Computed values

Task: estimate the PBEsol on rescaled r2SCAN geometries result for the N-N pair (interstitial N) in CuAl2 [I4/mcm] (θ phase structure, 96-site supercell, 4.94 Å apart, sharing no host neighbours, each N beside 4 Al) (remark: not checked against measurements; may not be converged with the k-mesh).
Answer: binding energy (positive if they attract) -0.011 eV

Q: What does r2SCAN give for the Mg-C pair (Mg on Cu's site and interstitial C) in Cu [Fm-3m] (108-site supercell, 2.12 Å apart, sharing 4 host neighbours, C beside 5 Cu) (remark: not checked against measurements; may not be converged with the k-mesh)?
A: The binding energy (positive if they attract) is -0.031 eV.

Task: estimate the rev-vdW-DF2 on r2SCAN+rVV10 geometries result for Sn on free-standing graphene with an N_4 divacancy (N substituting rim carbons) (remark: the same calculation in r2SCAN+rVV10 missed its lab check).
Answer: binding energy (at its deepest site, against the free atom, positive if bound) 5.22 eV, energy relative to the free atom (at the transition state for passing through) -1.82 eV, energy relative to an adatom on the pristine sheet (at its deepest site) -4.75 eV and energy relative to an adatom on the pristine sheet (at the transition state for passing through) -1.35 eV

Q: What does r2SCAN+rVV10 give for single Hf atom on S-deficient freestanding monolayer 1T-ZrS₂, with a closest pair of S atoms removed from the top and bottom surfaces (remark: this method missed its lab check; includes a lasting relaxation of the sheet; the empty opening is metastable; a lower state that displaces an atom of the sheet isn't counted; a site away from the opening is lower)?
A: The binding energy (at its deepest site, against the free atom, positive if bound) is 5.80 eV, the energy relative to bulk Hf (at its deepest site) is 0.89 eV and the energy relative to an adatom on the pristine sheet (at its deepest site) is -0.28 eV.

Task: estimate the rev-vdW-DF2 on r2SCAN+rVV10 geometries result for one In atom on free-standing graphene with a four-atom hole (one C and its three neighbours) (remark: the same calculation in r2SCAN+rVV10 missed its lab check).
Answer: binding energy (at its deepest site, against the free atom, positive if bound) 2.34 eV and energy relative to an adatom on the pristine sheet (at its deepest site) -1.39 eV

Task: estimate the rev-vdW-DF2 result for single Cu adatom on a free-standing pristine 1H-NbS₂ monolayer (remark: the same calculation in r2SCAN+rVV10 missed its lab check).
Answer: binding energy (at its deepest site, against the free atom, positive if bound) 3.30 eV, energy relative to the free atom (at the transition state for passing through) -0.35 eV, energy relative to bulk Cu (at its deepest site) 0.30 eV and energy relative to bulk Cu (at the transition state for passing through) 3.25 eV

Q: What does RPBE on r2SCAN+rVV10 geometries give for one Pt atom adsorbed on 4% biaxially tensile-strained free-standing pristine monolayer 1H-MoS₂ (remark: the same calculation in r2SCAN+rVV10 missed its lab check)?
A: The binding energy (at its deepest site, against the free atom, positive if bound) is 2.43 eV and the energy relative to the free atom (at the transition state for passing through) is -0.01 eV.

Q: What does RPBE on r2SCAN+rVV10 geometries give for one Pb atom on suspended single-layer 1H-MoS₂ with a pair of neighbouring V_S in the upper face (remark: the same calculation in r2SCAN+rVV10 missed its lab check)?
A: The binding energy (at its deepest site, against the free atom, positive if bound) is 2.41 eV, the energy relative to the free atom (at the transition state for passing through) is 3.83 eV, the energy relative to an adatom on the pristine sheet (at its deepest site) is -1.82 eV and the energy relative to an adatom on the pristine sheet (at the transition state for passing through) is 4.43 eV.

Task: estimate the HSE06+rVV10 on r2SCAN+rVV10 geometries result for a single Pt atom on free-standing graphene with a one-ring six-atom hole (remark: the same calculation in r2SCAN+rVV10 missed its lab check).
Answer: binding energy (at its deepest site, against the free atom, positive if bound) 8.16 eV and energy relative to an adatom on the pristine sheet (at its deepest site) -6.56 eV

Q: What does RPBE on rescaled r2SCAN geometries give for a pair of substitutional molybdenum (replacing aluminum) and interstitial nitrogen atoms in Al [Fm3̄m] (108-site supercell, pair separation 4.29 Å, 1 common host neighbor, N coordinated by 4 Al) (remark: not checked against measurements; takes r2SCAN's k-mesh correction, which is too large for this functional; the interaction reaches far, so further shells and periodic images may matter; may not be converged with the k-mesh)?
A: The binding energy (positive if they attract) is 0.153 eV.

Task: estimate the HSE06+rVV10 on r2SCAN+rVV10 geometries result for one Ir atom on suspended single-layer 1H-WS₂ with a pair of neighbouring V_S in the upper face (remark: the same calculation in r2SCAN+rVV10 missed its lab check).
Answer: binding energy (at its deepest site, against the free atom, positive if bound) 5.70 eV and energy relative to an adatom on the pristine sheet (at its deepest site) -3.01 eV

Q: What does r2SCAN+rVV10 on rev-vdW-DF2 geometries give for one Cu atom on a free-standing 1H-TaS₂ sheet with an O impurity on one S site of the upper surface (remark: this method missed its lab check; noisy, as this method makes the sheet falsely magnetic)?
A: The binding energy (at its deepest site, against the free atom, positive if bound) is 3.41 eV, the energy relative to the free atom (at the transition state for passing through) is -0.48 eV, the energy relative to an adatom on the pristine sheet (at its deepest site) is -0.17 eV and the energy relative to an adatom on the pristine sheet (at the transition state for passing through) is 2.76 eV.